DFT results

r2SCAN meta-GGA gives Ta₃RuN (space group Cmcm) an unsigned quadrupole coupling constant (QCC) of N of 0.306 MHz and a N NQR frequency ν_NQR (highest line) of 0.282 MHz.

r2SCAN meta-GGA predicts that ThVO4Br (space group C2/m) has an unsigned quadrupole coupling constant (QCC) of V of 6.72 MHz, a V NQR frequency ν_NQR (highest line) of 1.44 MHz, an EFG tensor eigenvalue Vzz for Br of 9.88 ×10²¹ V/m², an asymmetry parameter η of the Br EFG tensor of 0.43, an unsigned quadrupole coupling constant (QCC) of Br of 73.8 MHz and a Br NQR frequency ν_NQR (highest line) of 38.0 MHz.

r2SCAN meta-GGA gives ordered Ba₀.₅Ca₀.₅AuGe (space group P3̄m1) an unsigned quadrupole coupling constant (QCC) of Ca of 1.61 MHz, a Ca NQR frequency ν_NQR (highest line) of 0.345 MHz, an EFG tensor eigenvalue Vzz for Ge of 8.63 ×10²¹ V/m², an asymmetry parameter η of the Ge EFG tensor of 0.00, an unsigned quadrupole coupling constant (QCC) of Ge of 40.9 MHz and a Ge NQR frequency ν_NQR (highest line) of 6.82 MHz.

r2SCAN+rVV10 gives C7H17NO7S (space group P-1) an unsigned quadrupole coupling constant (QCC) of S of 3.83 MHz and a S NQR frequency ν_NQR (highest line) of 2.21 MHz.

r2SCAN+rVV10 gives K₂NaScCl₆ (space group P2₁/c) an unsigned quadrupole coupling constant (QCC) of Na of 0.338 MHz, a Na NQR frequency ν_NQR (highest line) of 0.190 MHz, an EFG tensor eigenvalue Vzz for Sc of 0.29 ×10²¹ V/m², an asymmetry parameter η of the Sc EFG tensor of 0.82, an unsigned quadrupole coupling constant (QCC) of Sc of 1.54 MHz and a Sc NQR frequency ν_NQR (highest line) of 0.307 MHz.

r2SCAN meta-GGA predicts that CaIrO₃ (space group R3̄) has an unsigned quadrupole coupling constant (QCC) of O of 4.72 MHz and an O NQR frequency ν_NQR (highest line) of 1.27 MHz.

r2SCAN meta-GGA predicts that CaMgB14 (space group Imma) has an unsigned quadrupole coupling constant (QCC) of Mg of 16.6 MHz and a Mg NQR frequency ν_NQR (highest line) of 4.45 MHz.

r2SCAN+rVV10 predicts that Ba2RuRhSi2 (space group P-4m2) has an unsigned quadrupole coupling constant (QCC) of Ru of 59.3 MHz, a Ru NQR frequency ν_NQR (highest line) of 17.8 MHz, an EFG tensor eigenvalue Vzz for Rh of 6.24 ×10²¹ V/m², an asymmetry parameter η of the Rh EFG tensor of 0.00, an EFG tensor eigenvalue Vzz for Si of -1.24 ×10²¹ V/m² and an asymmetry parameter η of the Si EFG tensor of 0.48.

r2SCAN+U predicts that GdMoO₄ (space group I4₁/amd) has an unsigned quadrupole coupling constant (QCC) of Mo of 0.751 MHz, a Mo NQR frequency ν_NQR (highest line) of 0.225 MHz, an EFG tensor eigenvalue Vzz for O of -4.39 ×10²¹ V/m², an asymmetry parameter η of the O EFG tensor of 0.52, an unsigned quadrupole coupling constant (QCC) of O of 2.72 MHz and an O NQR frequency ν_NQR (highest line) of 0.779 MHz.

r2SCAN meta-GGA gives Ni₃Cu (space group R3̄m) an unsigned quadrupole coupling constant (QCC) of Cu of 0.921 MHz and a Cu NQR frequency ν_NQR (highest line) of 0.460 MHz.

r2SCAN+rVV10 gives LaGaSe2 (space group Pm) an unsigned quadrupole coupling constant (QCC) of Ga of 38.1 MHz and a Ga NQR frequency ν_NQR (highest line) of 19.2 MHz.

r2SCAN meta-GGA gives CoPdGa₂ (space group P4/mmm) an unsigned quadrupole coupling constant (QCC) of Pd of 7.33 MHz, a Pd NQR frequency ν_NQR (highest line) of 2.20 MHz, an EFG tensor eigenvalue Vzz for Ga of 0.69 ×10²¹ V/m², an asymmetry parameter η of the Ga EFG tensor of 0.00, an unsigned quadrupole coupling constant (QCC) of Ga of 2.87 MHz and a Ga NQR frequency ν_NQR (highest line) of 1.43 MHz.